Computed values

Formula & Space group & Method & Result \\
\hline
C10H16Cl3N5Os & C2/c & r²SCAN+rVV10 shifted to the HSE06 gap & optical absorption edge at 1 μm⁻¹ (direct transitions only) 3.29 eV; calculated absorption onset relative to the band gap 0.03 eV; optical absorption edge at 10 μm⁻¹ (direct transitions only) 4.18 eV; linear absorption coefficient (direct transitions, 589 nm) 0.00 per μm; η$_{max}$ of an ideal 0.5 μm thick solar cell (direct transitions only) 1.2 % \\
Sr$_6$PdP & C2/m & r²SCAN+rVV10 & B 16.6 GPa \\